DFT results

Formula  Theory  Remark  Result
Nb adatom on a free-standing 1T-TiS2 monolayer with a nearest-neighbour S divacancy across the layer, one vacancy in the top and one in the bottom face  RPBE on r2SCAN+rVV10 geometries  not checked against measurements; the empty opening is metastable; a trap on the path costs more to leave; assumes that the spin changes freely  Eb for penetration through the sheet, from the landing site 0.64 eV
Ta adatom on a free-standing 1H-MoS2 monolayer with a single top-side S vacancy, biaxially stretched by 6%  HSE06+rVV10 on r2SCAN+rVV10 geometries  not checked against measurements  activation energy for passing through the sheet from above, starting from the landing site 1.25 eV; through-layer migration barrier for an atom landing on the lower face, relative to its landing site 1.26 eV
one Zn atom on free-standing monolayer 1T-TiS2 with one S vacancy in the upper face  HSE06+rVV10 on r2SCAN+rVV10 geometries  not checked against measurements; assumes that the spin changes freely  activation energy for passing through the sheet from above, starting from the landing site 1.62 eV; through-layer migration barrier for an atom landing on the lower face, relative to its landing site 1.31 eV
isolated Pb atom on free-standing monolayer 1H-MoS2 with one ring bounded by three vacant S columns  RPBE on r2SCAN+rVV10 geometries  not checked against measurements; leaving the opening costs more  Eb for penetration through the sheet, from the landing site 3.58 eV
Sn adatom on free-standing O-doped 1H-MoSe2 monolayer (one upper-face Se replaced by O)  rev-vdW-DF2 on r2SCAN+rVV10 geometries  not checked against measurements; assumes that the spin changes freely  activation energy for passing through the sheet from above, starting from the landing site 4.41 eV; through-layer migration barrier for an atom landing on the lower face, relative to its landing site 4.01 eV
one Ca atom on a substrate-free 1H-WSe2 single layer with an isolated Se vacancy in the upper atomic plane of Se  rev-vdW-DF2 on r2SCAN+rVV10 geometries  not checked against measurements  activation energy for passing through the sheet from above, starting from the landing site 5.94 eV; through-layer migration barrier for an atom landing on the lower face, relative to its landing site 4.36 eV
one Cs atom on free-standing monolayer 1H-MoS2 with Re in place of one Mo  HSE06+rVV10 on r2SCAN+rVV10 geometries  not checked against measurements; assumes that the spin changes freely  Eb for penetration through the sheet, from the landing site 12.60 eV; trans-sheet penetration energy barrier measured from the deepest adsorption or binding site 12.67 eV
one Re atom on suspended single-layer 1H-MoSe2 with two adjacent Se2 double vacancies, each an empty column  rev-vdW-DF2 on r2SCAN+rVV10 geometries  not checked against measurements; the saddle is unconfirmed; leaving the opening costs more  Eb for penetration through the sheet, from the landing site 0.63 eV
one F atom on freestanding h-BN monolayer with a 6-atom vacancy cluster (one hexagon)  r2SCAN+rVV10  r2SCAN+rVV10 missed the one such barrier measured; the top is no saddle, but the path's highest minimum; only between two bound sites, not for getting free; leaving the opening costs more  ΔE‡ for passage through the sheet (from the landing site) 0.00 eV
one Si atom on free-standing h-BN monolayer with a V4 pore (one N plus three neighbours removed) whose 6 rim atoms each bond one H  RPBE-D3(0) on r2SCAN+rVV10 geometries  r2SCAN+rVV10 missed the one such barrier measured; the atom probably desorbs more easily than it passes; assumes that the spin changes freely; partly strain, at r2SCAN+rVV10's lattice constant  ΔE‡ for passage through the sheet (from the landing site) 1.30 eV
Cs single atom on defective free-standing 1H-MoSe2 monolayer with a seven-atom vacancy (1 Mo + its 6 Se neighbours)  RPBE on r2SCAN+rVV10 geometries  not checked against measurements; the empty opening is metastable; leaving the opening costs more  Eb for penetration through the sheet, from the landing site 1.51 eV
Cs adatom on a free-standing 1T-PtS2 monolayer with a nearest-neighbour S divacancy across the layer, one vacancy in the top and one in the bottom face  RPBE on r2SCAN+rVV10 geometries  not checked against measurements; the empty opening is metastable  Eb for penetration through the sheet, from the landing site 5.08 eV
one Zr atom on free-standing monolayer 1T-HfS2 with one S vacancy in the upper face  rev-vdW-DF2 on r2SCAN+rVV10 geometries  not checked against measurements; may not be converged; from below, a trap on the path costs more to leave  activation energy for passing through the sheet from above, starting from the landing site 1.94 eV; through-layer migration barrier for an atom landing on the lower face, relative to its landing site 2.32 eV
one Hf atom on free-standing monolayer 1H-MoS2 with Re in place of one Mo  r2SCAN+rVV10  not checked against measurements  Eb for penetration through the sheet, from the landing site 1.59 eV
one Sr atom on free-standing monolayer 1H-MoTe2 with O in place of one Te of the upper face  RPBE on r2SCAN+rVV10 geometries  not checked against measurements  activation energy for passing through the sheet from above, starting from the landing site 2.81 eV; through-layer migration barrier for an atom landing on the lower face, relative to its landing site 1.68 eV
Zr adatom on free-standing 1H-MoSe2 monolayer with a MoSe_3 vacancy cut from the upper face, one Mo removed with three of its Se neighbours  rev-vdW-DF2 on r2SCAN+rVV10 geometries  not checked against measurements; leaving the opening costs more  activation energy for passing through the sheet from above, starting from the landing site 1.28 eV; through-layer migration barrier for an atom landing on the lower face, relative to its landing site 1.28 eV
single Cd atom on freestanding 1H-WSe2 monolayer with two adjacent Se vacancies in the top Se layer  RPBE on r2SCAN+rVV10 geometries  not checked against measurements; assumes that the spin changes freely  activation energy for passing through the sheet from above, starting from the landing site 4.03 eV; through-layer migration barrier for an atom landing on the lower face, relative to its landing site 4.60 eV
Ti adatom on a free-standing 1T-ZrS2 monolayer with a nearest-neighbour S divacancy across the layer, one vacancy in the top and one in the bottom face  HSE06+rVV10 on r2SCAN+rVV10 geometries  not checked against measurements; the empty opening is metastable; assumes that the spin changes freely  Eb for penetration through the sheet, from the landing site 1.28 eV
one Si atom on free-standing graphene with a divacancy rebuilt as three pentagons and three heptagons  RPBE-D3(0) on r2SCAN+rVV10 geometries  r2SCAN+rVV10 missed the one such barrier measured; bonds of the sheet break open; partly strain, at r2SCAN+rVV10's lattice constant  ΔE‡ for passage through the sheet (from the landing site) 3.13 eV; TS energy for crossing the sheet (free-atom reference) 0.39 eV; TS energy for passing through the layer relative to the pristine-layer adatom 0.82 eV
Ca adatom on a free-standing 1T-HfSe2 monolayer with a nearest-neighbour Se divacancy across the layer, one vacancy in the top and one in the bottom face  r2SCAN+rVV10  not checked against measurements; may not be converged; the empty opening is metastable; assumes that the spin changes freely  Eb for penetration through the sheet, from the landing site 1.64 eV
single Mn atom on unsupported monolayer hexagonal BN with one B vacancy at 4% equibiaxial tensile strain  rev-vdW-DF2 on r2SCAN+rVV10 geometries  not checked against measurements; leaving the opening costs more  Eb for penetration through the sheet, from the landing site 0.24 eV
Sr adatom on free-standing 1H-WS2 monolayer with a WS_3 vacancy cut from the upper face, one W removed with three of its S neighbours  rev-vdW-DF2 on r2SCAN+rVV10 geometries  not checked against measurements; leaving the opening costs more  activation energy for passing through the sheet from above, starting from the landing site 1.91 eV; through-layer migration barrier for an atom landing on the lower face, relative to its landing site 1.98 eV
single rhenium atom on free-standing graphene with a V2(555-777) defect  r2SCAN+rVV10  not checked against measurements  Eb for penetration through the sheet, from the landing site 1.88 eV
one Pb atom on free-standing monolayer 1T-TiS2 with one S vacancy in the upper face  r2SCAN+rVV10  not checked against measurements; assumes that the spin changes freely  activation energy for passing through the sheet from above, starting from the landing site 3.83 eV; through-layer migration barrier for an atom landing on the lower face, relative to its landing site 3.72 eV
one Hf atom on a free-standing 1H-MoTe2 sheet with an isolated Mo vacancy  r2SCAN+rVV10  not checked against measurements; the atom falls into the opening, which then holds it; leaving the opening costs more  Eb for penetration through the sheet, from the landing site 0.00 eV
one S atom on free-standing monolayer 1H-MoS2 with O in place of one S of the upper face  HSE06-D3(BJ) on r2SCAN+rVV10 geometries  r2SCAN+rVV10 missed the one such barrier measured; bonds of the sheet break open; the guest pulls one of the sheet's atoms from its place; the atom probably desorbs more easily than it passes; changing places with one of the sheet's atoms may be far easier; partly strain, at r2SCAN+rVV10's lattice constant  top-to-bottom penetration barrier from the landing site 5.26 eV; translocation barrier from the lower-side landing site 5.27 eV
Cd adatom on a free-standing 1T-ZrS2 monolayer with a nearest-neighbour S divacancy across the layer, one vacancy in the top and one in the bottom face  r2SCAN+rVV10  not checked against measurements; the empty opening is metastable  Eb for penetration through the sheet, from the landing site 1.63 eV
one C atom + pristine monolayer graphene (free-standing)  rev-vdW-DF2 on r2SCAN+rVV10 geometries  r2SCAN+rVV10 missed the one such barrier measured; bonds of the sheet break open; the atom probably desorbs more easily than it passes; changing places with one of the sheet's atoms may be far easier; changing places with one of the sheet's atoms is probably far easier; partly strain, at r2SCAN+rVV10's lattice constant  ΔE‡ for passage through the sheet (from the landing site) 2.59 eV
one Sc atom on free-standing monolayer 1H-WSe2 with a vacancy of one W and three of its Se neighbours (cut from the upper face)  r2SCAN+rVV10  not checked against measurements; leaving the opening costs more  activation energy for passing through the sheet from above, starting from the landing site 0.42 eV; through-layer migration barrier for an atom landing on the lower face, relative to its landing site 0.08 eV
one Sc atom on free-standing monolayer 1T-HfSe2 with one Se vacancy in the upper face  r2SCAN+rVV10  not checked against measurements; may not be converged  activation energy for passing through the sheet from above, starting from the landing site 2.14 eV; through-layer migration barrier for an atom landing on the lower face, relative to its landing site 2.11 eV
Pb adatom on free-standing graphene with a divacancy having 4 edge C atoms substituted by O  rev-vdW-DF2 on r2SCAN+rVV10 geometries  not checked against measurements; the highest hop lies on one face, not in the crossing  Eb for penetration through the sheet, from the landing site 1.78 eV
V adatom on a free-standing 1T-TiS2 monolayer with a nearest-neighbour S divacancy across the layer, one vacancy in the top and one in the bottom face  RPBE on r2SCAN+rVV10 geometries  not checked against measurements; the empty opening is metastable; assumes that the spin changes freely  Eb for penetration through the sheet, from the landing site 1.05 eV